DFT results

## CaIrSn (P-62m), (10-10) surface, 12.4 Å film
HSE06 results
remark: doubtful
density of states N(E) averaged over approximately EF ± 0.2 eV: 0.321 states/eV per atom

## Zn₃Cu₂(100) surface (Fdd2), 6.5 Å thick
r²SCAN results
remark: doubtful: the cells may differ in a second way, such as a distortion that only some of them made, so their differences needn't come from the stated change
density of states N(E) averaged over approximately EF ± 0.2 eV: 0.326 states/eV per atom

## NiSc₂Mg (P4/mmm)
PBEsol results
density of states N(E) averaged over approximately EF ± 0.2 eV: 0.755 states/eV per atom
⟨vF⟩: 3.426 10⁵ m/s
polycrystalline shear modulus in the Voigt-Reuss-Hill approximation: 28.17 GPa
E_Hill: 73.79 GPa
C11: 122.8 GPa
C12: 52.05 GPa

## AlPtRuTi(110) surface (P4mm), 4.4 Å thick
PBEsol results
density of states N(E) averaged over approximately EF ± 0.2 eV: 0.685 states/eV per atom

## CuAg₉(101) surface (P4/m), 10.1 Å thick
LDA results
density of states N(E) averaged over approximately EF ± 0.2 eV: 0.285 states/eV per atom

## Sr2AgGa (P4/mmm), (110) surface, 10.8 Å film
r²SCAN results
remark: doubtful
density of states N(E) averaged over approximately EF ± 0.2 eV: 0.658 states/eV per atom

## ZnIr₃Ru₂ (P4/mmm)
PBEsol results
density of states N(E) averaged over approximately EF ± 0.2 eV: 0.712 states/eV per atom

## Ac2Cu2O5 (C2/m), (001) surface, 9.8 Å film
HSE06 results
density of states N(E) averaged over approximately EF ± 0.2 eV: 0.143 states/eV per atom

## Zr2PdGe2 (P4/mbm)
HSE06 results
remark: doubtful: the average over energy may be far from the value at the Fermi level itself, and can even change the other way
density of states N(E) averaged over approximately EF ± 0.2 eV: 0.352 states/eV per atom

## AlW₂, (11-20)-oriented film, thickness ≈ 13 Å, indexed as {110} in the underlying cubic cell, Ge substituted for the outermost Al
r²SCAN results
density of states N(E) averaged over approximately EF ± 0.2 eV: 0.484 states/eV per atom

## Zn₂CuMgSe₄(100) surface (I-42m), 8.4 Å thick
PBEsol results
density of states N(E) averaged over approximately EF ± 0.2 eV: 0.168 states/eV per atom

## Au₄LaBa(11-20) surface (P6/mmm), 9.5 Å thick
r2SCAN+SOC results
density of states N(E) averaged over approximately EF ± 0.2 eV: 0.542 states/eV per atom

## CuNi(100) surface (Pnma), 3.5 Å thick
PBEsol results
density of states N(E) averaged over approximately EF ± 0.2 eV: 1.216 states/eV per atom
spin polarisation near the Fermi level: -62.47 %
maximum atom-resolved spin moment: 0.645 μB

## Cu₂NiPd (R-3m)
PBEsol results
density of states N(E) averaged over approximately EF ± 0.2 eV: 0.748 states/eV per atom
⟨vF⟩: 4.024 10⁵ m/s
polycrystalline shear modulus in the Voigt-Reuss-Hill approximation: 75.62 GPa
E_Hill: 200.5 GPa
C11: 319.6 GPa
C12: 132.2 GPa

## Ni₂Pd₄Ge₂Si(010) surface (Amm2), 21.7 Å thick
PBEsol results
density of states N(E) averaged over approximately EF ± 0.2 eV: 0.297 states/eV per atom

## In₈Co (P-62m)
r²SCAN results
density of states N(E) averaged over approximately EF ± 0.2 eV: 0.428 states/eV per atom

## Rh3Pt (P63/mmc), (0001) surface, 4.4 Å film
HSE06 results
remark: doubtful
density of states N(E) averaged over approximately EF ± 0.2 eV: 0.659 states/eV per atom

## Co₄IrRu(010) surface (Amm2), 7.8 Å thick
LDA results
density of states N(E) averaged over approximately EF ± 0.2 eV: 1.401 states/eV per atom
spin polarisation near the Fermi level: -36.41 %
maximum atom-resolved spin moment: 1.782 μB

## Ir₂YP₂ (P4/nmm)
HISS results
density of states N(E) averaged over approximately EF ± 0.2 eV: 0.239 states/eV per atom

## NiTiHf₂(110) surface (P4/mmm), 8.8 Å thick
r²SCAN results
density of states N(E) averaged over approximately EF ± 0.2 eV: 1.129 states/eV per atom

## Ir₃Mn(111) surface (Pm-3m), 8.7 Å thick
vdW-DF-cx results
density of states N(E) averaged over approximately EF ± 0.2 eV: 1.200 states/eV per atom
spin polarisation near the Fermi level: 14.71 %
maximum atom-resolved spin moment: 3.541 μB

## Ag₂PO₄(001) surface (Fddd), 14.8 Å thick
PBEsol results
density of states N(E) averaged over approximately EF ± 0.2 eV: 0.483 states/eV per atom

## Al₂YbGe₂ (P-3m1)
r2SCAN+SOC results
density of states N(E) averaged over approximately EF ± 0.2 eV: 2.908 states/eV per atom

## SnCdEu(10-10) surface (P6₃mc), 16.9 Å thick
PBEsol results
remark: doubtful
density of states N(E) averaged over approximately EF ± 0.2 eV: 2.216 states/eV per atom